Simulation summary

Compound, Symmetry, Case, Functional, Remark, Result
hydroxylated m-HfO2(001) at a bridging OH coverage of 7.6 nm⁻², -, "O atom (bonded to H and C, and to Hf of the surface; donating an H bond to O) of intact adsorbed MeOH, surface coverage 0.95 nm⁻²", r2SCAN ΔSCF on r2SCAN+rVV10 geometries, "its lab check passed, but had no case like this", "O 1s BE (vs. E_vac of the adsorbate-free surface, one-point calibration to experiment) 538.76 eV; O 1s binding energy shift relative to the substrate peak 3.46 eV; O 1s BE shift from the substrate line (initial-state part only) 1.93 eV; core-hole screening contribution to the O 1s BE shift relative to the substrate signal 1.53 eV"
(101) face of α-cristobalite (SiO2) bearing 4.9 single silanols (≡Si–OH) per square nanometre, -, "reaction Si-O-H* + InMe3 → Si-O-InMe2* + CH4 (next cycle's ligand exchange; following O-H* + SiCl4 → O-SiCl3* + HCl and then O-SiCl3* + H2O → O-SiCl2(OH)* + HCl and then O-SiCl2(OH)* + H2O → O-SiCl(OH)2* + HCl and then O-SiCl(OH)2* + H2O → O-Si(OH)3* + HCl; the grafted Si is bonded to one O of the surface), slab area 1.63 nm² per cell", r2SCAN+rVV10, this method missed its lab check on barriers, "activation energy E_a measured from the adsorbed state 0.64 eV; energy of the transition state with respect to the infinitely separated reactants -0.26 eV; reverse barrier from the adsorbed products 1.48 eV; effective activation barrier E_eff (maximum height of any state above any preceding state, desorption included) 0.64 eV"
a-InGaO (In:Ga = 2:1), -, "Ga atom (bonded to 4 O; to 5 O without the defect; 2.59 Å from the defect) at an O vacancy (charge +2; the missing O was bonded to 1 In and 2 Ga; nearest metals Ga at 2.6 Å, In at 2.7 Å, In at 2.9 Å, Ga at 2.9 Å and Ga at 3.5 Å)", r2SCAN meta-GGA, such values missed their lab check; a learned potential made the glass; includes a lasting rearrangement of the glass, NQCC C_Q for Ga-71 14.9 MHz; η_Q 0.61
reaction C2H2* → 2 CH* on Al-terminated D023-ZrAl3(110), -, -, harmonic transition-state theory on r2SCAN+rVV10//rev-vdW-DF2, the same calculation in rev-vdW-DF2 missed its lab check on barriers, "log10 k_fwd (s⁻¹) at 200 °C 0.4; log10 k_fwd (s⁻¹) at 300 °C 2.7; log10 k_fwd (s⁻¹) at 400 °C 4.3; log10 of the reverse rate constant in s⁻¹ at 300 °C, per site at unit coverages 1.1; log10 of the fraction of gas-phase collisions with the surface that lead to reaction at 300 °C 0.0"
"β-Ga2O3(010), hydroxylated, terminal OH 5.8 nm⁻², bridging OH 5.8 nm⁻²", -, "reaction O-SnMe(NMe2)2* + H2O → O-SnMe(NMe2)(OH)* + HNMe2 (co-reactant's ligand exchange; following O-H* + SnMe(NMe2)3 → O-SnMe(NMe2)2* + HNMe2; the grafted Sn is bonded to one O and one OH of the surface), periodic surface cell, 1.37 nm²", rev-vdW-DF2//r2SCAN+rVV10, not checked against measurements, "binding energy before reaction (negative if bound) -0.69 eV; energy change on going from the separated reactants to the separated products -0.82 eV; reaction energy at the most stable site found, from separated reactants to separated products -0.90 eV; energy change from separated reactants to products still adsorbed on the surface -0.59 eV"
atomic H adsorbed on Ru(10-15) precovered with 3.0 tmm per nm², -, "1.35 nm² cell, tmm: trimethylenemethane", RPBE//rev-vdW-DF2, the same calculation in rev-vdW-DF2 missed its lab check on clean surfaces; the search may have missed a lower arrangement of the layer, "ΔE_form, H2(g) reference -0.30 eV; shift in adsorption energy vs. the clean surface (positive if weaker) 0.23 eV"
AlN, -, "pair made of a S dopant on a N site and a Si dopant on an Al site (SN–SiAl), lowest-energy configuration for each charge state", HSE06 hybrid DFT, not checked against measurements, "P_min (q = 0), lowest principal value of the elastic dipole tensor P_ij (P > 0 for expansion) 12.9 eV; second-largest principal component of the elastic dipole tensor for charge state 0 (positive if the defect expands the lattice) 17.1 eV; largest principal value of the elastic dipole tensor in charge state 0 (positive for lattice expansion) 21.8 eV"
amorphous In-Ga oxide (In:Ga = 1:5), -, "O atom (bonded to 1 In and 2 Ga; 3.17 Å from the defect) at an O vacancy holding two H (charge 0; as two H on metals; the missing O was bonded to 1 In and 2 Ga; nearest metals Ga at 2.0 Å, In at 2.0 Å, Ga at 2.4 Å, Ga at 3.0 Å and Ga at 3.2 Å)", HSE06 on r2SCAN geometries, such values missed their lab check; a learned potential made the glass, ¹⁷O quadrupole coupling constant (C_Q) 3.12 MHz
Ge(111):H (1 H per top Ge), -, "etch step (*Ge)GeHCl2 → *GeCl + GeHCl(g) (GeHCl leaving), supercell cross-section 1.25 nm²", r2SCAN+rVV10, "its k-points omit Γ, so the gap may be too wide", "slab HOMO energy vs. vacuum before the reaction step -5.13 eV; slab LUMO energy vs. vacuum before the reaction step -3.64 eV; E_HOMO − E_vac of the slab (after the step, any gaseous product desorbed) -4.99 eV; position of the slab's lowest empty electronic level after the step and loss of any gaseous product (vacuum level set to zero) -3.50 eV"
adsorbate-free Co (0001) facet, -, "intact adsorbed N2, surface coverage 1.19 nm⁻²", r2SCAN on r2SCAN+rVV10 geometries, -, WF after adsorption 5.04 eV
rutile GeO2, P42/mnm, "Pt on Ge's site, net spin 1 μB at charge +1 and 0 μB at charge 0", r2SCAN meta-GGA, "from an extrapolated curve; such barriers missed their lab check, and real ones can be far lower", "non-radiative electron-capture barrier by Marcus theory, starting from charge state +1 1.57 eV; classical h⁺ capture barrier (CCD curve crossing, q_initial = 0) 0.12 eV; activation barrier for capture of a hole at charge 0, Marcus model 0.12 eV"
Mo, Im-3m, "ordered substitutional alloy with Bi occupying 1/16 of the Mo sites, charge-neutral Mo15Bi cell with Pm-3m symmetry, uniaxial tensile loading along [100], all other stress components relaxed to zero", r2SCAN meta-GGA, -, strain energy at 13.5% tensile strain 188.8 meV/atom; strain energy at 15% tensile strain 219.4 meV/atom; strain energy at 17.5% tensile strain 267.8 meV/atom
"Mg-substituted 4H-SiC (P63mc, dopant concentration 7.6×10²⁰ cm⁻³, 1.56% of C positions)", -, "periodic array of neutral dopants, hexagonal site beside 4 Si, at the undoped r2SCAN lattice, site symmetry m, no SOC", HSE06 on r2SCAN geometries, not checked against measurements, computed host bandgap before doping 3.136 eV
amorphous In-Zn oxide (In:Zn = 1:2), -, "O atom (bonded to 2 In and 2 Zn at 1.99 to 2.18 Å), defect-free, quenched sample 6", HSE06 on r2SCAN geometries, such values missed their lab check; a learned potential made the glass, ¹⁷O quadrupole coupling constant (C_Q) 2.96 MHz
a-SiO_x with x = 1.75 (simulation cell: Si40O70), -, "reaction Si-O + HBr → Si-Br + H-O of one molecule with one Si-O bond, for one representative 1.63 Å Si–O bond, attacked Si coordinated by 4 O, leaving O by 2 Si, Si–O–Si angle 137°", PBE0-D3(BJ) on r2SCAN+rVV10 geometries, the same calculation in r2SCAN+rVV10 missed its lab check on reaction energies; the glass is a bond-switching model, ΔE_r with respect to the isolated gas molecule and the empty glass host (exothermic if < 0) 1.42 eV
alpha-Al2O3, -, "S dopant on an O site (SO), charge +1, spin 1/2, about C2 symmetry, nucleus: Al with 5 O at 1.77 to 2.09 Å and 1 S at 2.28 Å, 2.28 Å from the atom with the most spin, mean of 2 alike", HSE06 hybrid DFT, this charge is never the stable one; the isotropic part lacks core polarization, isotropic hyperfine parameter a for ²⁷Al -0.34 MHz; ²⁷Al anisotropic hyperfine constant b (A∥ = a + 2b) 2.78 MHz
non-crystalline SiO2 layer over a non-crystalline InGaZnO4 underlayer, -, Si atom (bonded to 3 O at 1.58 to 1.69 Å and 1 Si at 2.39 Å; 1.4 Å from the defect's centre; 2.0 Å into the amorphous SiO2 from the interface) at an O vacancy (charge 0; 3.2 Å into the amorphous SiO2 from the interface) in a stack, r2SCAN ΔSCF on HSE06 geometries, atoms' shifts narrowly missed their lab check; one small model of the interface; the frozen core made Si's shifts 12% too large in test molecules, Si 2p XPS peak shift toward higher binding energy from the average position inside the amorphous SiO2 before the defect is introduced -1.50 eV
non-crystalline InGaZnO4, -, "O atom (neighbours Ga at 1.85 Å (which has 4 O), Zn at 1.91 Å (4 O), In at 2.16 Å (5 O); 1.68 Å from the defect) at an O vacancy (charge +2; the missing O was bonded to 1 In, 1 Ga and 2 Zn; nearest metals Zn at 1.9 Å, Ga at 2.0 Å, Zn at 2.4 Å, In at 2.5 Å and Ga at 3.2 Å)", r2SCAN ΔSCF, "not checked against measurements; a learned potential made the glass; without the cell's charged background, about 0.2 eV higher per unit of positive charge", core-electron binding energy shift ΔCEBE of O 1s from the O mean in the defect-free film 0.20 eV
the reaction RhF6* → RhF5* + F* on Rh(111) precovered with 9.9 F per nm², -, 1.01 nm² cell, optB88-vdW//rev-vdW-DF2, the same calculation in rev-vdW-DF2 missed its lab check on clean surfaces' barriers; any barrier to entering the layer is left out, E_TS − E(gas-phase reactant) -1.44 eV
an O vacancy holding one H in amorphous In2O3 (in cells of 150 atoms), -, "charge -1, with H bonded to In at 1.92 Å, In at 1.97 Å, and 2.58 Å from the nearest O", r2SCAN meta-GGA, a learned potential made the glass; this method's wavenumbers just missed their lab check, highest harmonic wavenumber of H 1310 cm⁻¹; Bader atomic charge of H -0.52 e
a-InGaO (In:Ga = 3:1), -, "O atom (of a hydroxyl; neighbours In at 2.19 Å (which has 5 O), In at 2.21 Å (6 O); H at 0.972 Å; 0.97 Å from the defect) at interstitial H (charge +1; as a hydroxyl; nearest metals In at 2.4 Å, In at 2.6 Å, Ga at 2.8 Å, In at 2.8 Å and In at 3.0 Å), broadened by 1 eV, energy scale aligned to the experimental peak of ZnO", LAK with a full core hole on r2SCAN geometries, not checked against measurements; a learned potential made the glass; includes a lasting rearrangement of the glass, "σ_peak (O K-edge absorption, 1st of 2 peaks) 1.45 Mb; X-ray absorption cross-section σ at the 2nd of 2 O K-edge peaks 0.99 Mb"
TS1 for cleavage of the Si–N bond of Si(NH2)3–NH2 (silicon nitride cluster model) by aqueous H3PO4, -, "6 further explicit waters, etchant at 1 mol/L, associative path; at this point: Si-O forms and H transfer", ωB97M-V/SMD//B3LYP-D4, -, Wiberg bond order between the central Si and the leaving N 0.53; IAO charge on the central Si atom 1.75 e; IAO atomic charge on the departing N atom -0.78 e; WBI of the forming Si–O bond 0.15
the reaction Ir(CH2CHCH2)(CO)3(g) + 3 (CH3)2NNH2(g) → Ir(s) + 3 CH3NCH2(g) + 3 HCN(g) + 3 CO(g) + 11/2 H2(g), -, -, optB88-vdW//rev-vdW-DF2, "this method missed its lab check, putting depositions too far uphill", "ZPE-uncorrected reaction energy (electronic energies only) 6.81 eV; free energy change of the reaction at 200 °C, 1 bar of each gas -1.96 eV; free energy change of the reaction at 300 °C, 1 bar of each gas -3.44 eV; free energy change of the reaction at 400 °C, 1 bar of each gas -4.93 eV"
V_O with 2 added H near the m-HfO2(001)/a-SiO2 interface, -, "defect depth 0.2 Å from interface 1, host m-HfO2", HISS, one site in one model; a metastable level in HSE06; the passivant doesn't stay bonded at the defect; the defect moves or rebonds away from this site; a nearby site is lower; a lower state of another sort isn't counted; the same calculation in HSE06 missed its lab check, "trap energy above the monoclinic HfO2 valence band, +4/+3 transition 6.38 eV"